Computed values

Calculations on a neutral Cu vacancy in Pt2CuAl (P4/mmm) (32-atom cell, from the pure elements) with DFT (PBEsol) yield a formation energy of 1.38 eV.

With PET-OMAD-S (machine-learned potential), we obtain for neutral V_{Ti} in N3Ti2Zr (No. 139) (30-atom cell, from the pure elements) a formation energy of 3.25 eV.

Calculations on neutral V_{O} (site 4 of 8) in GeO8Ti3 (No. 8) (36-atom cell, from the pure elements) with MACE-MPA-0 (machine-learned potential) yield a formation energy of 3.93 eV.

Calculations on neutral V_{O} (site 1 of 3) in GeO8Sn3 (No. 65) (24-atom cell, from the pure elements) with vdW-DF-C09 (remark: doubtful: it includes the strain energy of another functional's geometry) yield a formation energy of 3.85 eV.

Calculations on a neutral Ge interstitial in MgGeN2 (P3m1) (under +1.6% of biaxial strain in the (0001) plane (on the ordered crystal's own axes), 36-atom cell, from the pure elements) with DFT (PBEsol) yield a formation energy of 4.51 eV.

With revTPSS, we obtain for neutral V_{O} (site 6 of 6) in AlGa3O6 (No. 8) (30-atom cell, from the pure elements) (remark: doubtful: it includes the strain energy of another functional's geometry) a formation energy of 4.78 eV.

With PET-OMat-S (machine-learned potential), we obtain for neutral Nb_{i} in C2NbSi (No. 186) (32-atom cell, from the pure elements) a formation energy of 2.19 eV.

With MACE-MPA-0 (machine-learned potential), we obtain for a neutral As vacancy in tetragonal Fe2As (P4/nmm) (24-atom cell, As-rich) a formation energy of 1.74 eV.

Calculations on neutral V_{Ge} in wurtzite GeSi (No. 186) (36-atom cell, Ge-rich) with PET-MAD-S 1.6 (machine-learned potential) yield a formation energy of 3.85 eV.

Calculations on neutral S_{Se} in Cd4SSe3 (No. 215) (32-atom cell, from the pure elements) with DFT (PBEsol) yield a formation energy of -0.13 eV.

Calculations on neutral As_{I} in AsCd2I (No. 160) (28-atom cell, from the pure elements) with DFT (PBEsol) yield a formation energy of 1.44 eV.

With DFT (PBEsol), we obtain for neutral V_{P} (site 4 of 5) in Al3In2P5 (No. 8) (30-atom cell, from the pure elements) a formation energy of 2.23 eV.

Calculations on neutral V_{N} in cubic NSc (32-atom cell, Sc-rich) with DFT-LDA (remark: doubtful: it includes the strain energy of another functional's geometry) yield a formation energy of -0.69 eV.

With PBE+D3(BJ), we obtain for neutral Ga_{S} in Ga4SSe2Te (No. 156) (32-atom cell, from the pure elements) (remark: doubtful) a formation energy of 2.78 eV.

Calculations on neutral V_{N} in In2NP (No. 160) (28-atom cell, from the pure elements) with DFT (PBE) yield a formation energy of 0.24 eV.

With DFT-LDA, we obtain for a neutral Cu interstitial in InGaAlSb3 (Cm) (36-atom cell, from the pure elements) (remark: doubtful: it includes the strain energy of another functional's geometry) a formation energy of 1.83 eV.